Simulation summary

## Sr2Cu2ZnO2Se2 (space group I4/mmm)
DFT-LDA results
E$_{form}$: -1.61 eV atom⁻¹

## Sn3Si2 (space group R-3m)
r2SCAN+SOC results
E$_{form}$: 0.13 eV atom⁻¹

## diyttrium carbide electride (space group R-3m, no. 166)
MS2 results
remark: doubtful: it includes the strain energy of another functional's geometry
E$_{form}$: -0.39 eV atom⁻¹

## Sn7S5Se2 (space group R-3m)
HSE06 hybrid DFT results
E$_{form}$: -0.36 eV atom⁻¹

## tetragonal Li$_{2}$InGaTe$_{4}$ (space group I-42m, no. 121)
DFT (PBEsol) results
E$_{form}$: -0.57 eV atom⁻¹

## trigonal PbBeZn$_{2}$S$_{4}$ (space group P3m1, no. 156)
PET-OMat-S (machine-learned potential) results
E$_{form}$: -0.66 eV atom⁻¹

## TiPd5 (space group Cmmm)
DFT-LDA results
E$_{form}$: -0.51 eV atom⁻¹

## tetragonal CoB (cobalt monoboride) (space group I4$_{1}$/amd, no. 141)
DFT (PBEsol) results
E$_{form}$: -0.43 eV atom⁻¹

## MgPd2Cd3 (space group P6/mmm)
PET-OMat-S (machine-learned potential) results
E$_{form}$: -0.22 eV atom⁻¹

## orthorhombic Al$_{2}$S$_{2}$Se (space group Imm2, no. 44)
PET-OMAD-S (machine-learned potential) results
E$_{form}$: -0.96 eV atom⁻¹

## AlSH (space group P-6m2)
RPA@r2SCAN results
E$_{form}$: -0.26 eV atom⁻¹

## Ta3RuCd2 (space group P4/mmm)
r2SCAN meta-GGA results
E$_{form}$: 0.12 eV atom⁻¹

## Pt4AgTi5 (space group Pmmm)
BLYP results
remark: doubtful: it includes the strain energy of another functional's geometry
E$_{form}$: -0.67 eV atom⁻¹

## Rb2AuCl (space group P4/mmm)
PET-OMat-S (machine-learned potential) results
E$_{form}$: -1.15 eV atom⁻¹

## rhombohedral SnB$_{2}$TiSe$_{6}$ (space group R-3, no. 148)
SevenNet-l3i5 (machine-learned potential) results
E$_{form}$: -0.35 eV atom⁻¹

## monoclinic Pt$_{4}$AlGe$_{3}$ (space group Pm, no. 6)
PET-OMAD-S (machine-learned potential) results
E$_{form}$: -0.63 eV atom⁻¹